Computed values

## ordered Cs0.5Li1.5S (P-3m1, trigonal), biaxial ε_∥ = -1%, (0001) plane
DFT (r2SCAN) results
remark: doubtful
unit cell dimension c: 6.417 Å

## strontium titanium iridium sulfide (Sr2TiIrS6) (I4/m, tetragonal)
DFT (LDA) results
DOS near E_F (about ±0.2 eV): 0.446 states/eV per atom

## hafnium oxide (HfO2) (P42/nmc, tetragonal), biaxial ε_∥ = +3%, (001) plane
DFT (PBEsol) results
remark: doubtful
wavenumber of the lowest-lying optical phonon at the Brillouin zone centre (negative if imaginary): -76.11 cm^-1

## sodium bismuth telluride (NaBiTe2) (P4/mmm, tetragonal)
MACE-MPA-0 (machine-learned potential) results
cell volume per atom: 32.2 Å3/atom

## Hf-W-Co compound HfWCo (Fmmm, orthorhombic), under biaxial strain of +1.5% in the (100) plane, other dimensions fixed
DFT (PBEsol) results
DOS near E_F (about ±0.2 eV): 0.836 states/eV per atom
average in-plane stress (tensile positive): 7.520 GPa

## titanium sulfide (Ti2S) (P-3m1, trigonal)
DFT (PBE) results
remark: doubtful: it includes the strain energy of another functional's geometry
formation enthalpy: -0.95 eV atom⁻¹

## rock-salt ScN (Fm-3m, cubic), biaxial ε_∥ = +2%, (001) plane
hybrid DFT (HSE06) results
calculated energy gap: 0.89 eV
experimental value: unstrained ScN (Fm-3m): band gap = 0.9 eV

## cubic RbGeBr3 (Pm-3m, cubic)
PBE+D3(BJ) results
wavenumber of the lowest-lying optical phonon at the Brillouin zone centre (negative if imaginary): -63.99 cm^-1

## Mg2PBr (R3m)
GW (G₀W₀@PBE) results
calculated lowest direct bandgap: 1.371 eV

## ordered Ge0.25Si0.75 (R3m, rhombohedral), biaxial ε_∥ = -3%, (0001) plane
GFN1-xTB (tight binding) results
wavenumber of the lowest-lying optical phonon at the Brillouin zone centre (negative if imaginary): 76.83 cm^-1

## platinum sulfide (PtS) (P42/mmc, tetragonal), biaxial ε_∥ = +3%, (100) plane
MACE-MPA-0 (machine-learned potential) results
remark: without LO-TO splitting
highest Γ-point phonon frequency: 361 cm^-1

## Ta3VO10 (Pm), +0.75% biaxial strain in the (100) plane
PET-MAD-S 1.6 (machine-learned potential) results
remark: without LO-TO splitting
highest Γ-point phonon frequency: 958 cm^-1